Task: estimate the HSE06 result for MnP-type RuP.
Answer: calculated E_gap 0.00 eV

Task: estimate the r²SCAN+rVV10 result for Cr2SnBi4 (P-3m1).
Answer: calculated E_gap 0.00 eV